First-principles data

alpha-cristobalite SiO2 (101) surface carrying 4.9 × 10¹⁴ single silanols/cm², band of the antisymmetric Si-O stretch of O bonded to two Si (one mode per cell) at the reacting site before the step O-SiMe3* + SiH2Cl2 → O-SiH2Cl* + SiMe3Cl (earlier: SiMe3(NMe2) binds at O-H and loses NMe2 as HNMe2), 1.6 nm² cell | DFT-PBEsol (remark: not checked against measurements) | infrared intensity (per cell, field normal to the surface): 300 km/mol